DFT results

reaction Rh(C2H4)2(acac)* → Rh(C2H4)2* + acac* on Rh(211) precovered with 7.9 O per nm², 1.78 nm² cell, acac: acetylacetonate | RPBE//rev-vdW-DF2 (remark: the surface itself rearranges; the barrier may be too high, as the path starts above the reactants' lowest state; the saddle has no imaginary mode on a rigid slab; the layer rearranges into a higher form than its reference, and a lower one may exist; DFT didn't follow the whole path; the reactant is unbound in this method, so this means little) | activation energy from the adsorbed reactant: 2.56 eV
reaction Ir(CH2CHCHCH2)(Cp)* → Ir(CH2CHCHCH2)* + (Cp)* on Ir(111) precovered with 1.9 (Cp) per nm², lateral cell area: 1.61 nm² | optB88-vdW//rev-vdW-DF2 (remark: the same calculation in rev-vdW-DF2 missed its lab check on clean surfaces' barriers; the layer has a lower arrangement that the search missed; DFT didn't follow the whole path) | activation energy from the adsorbed reactant: 1.05 eV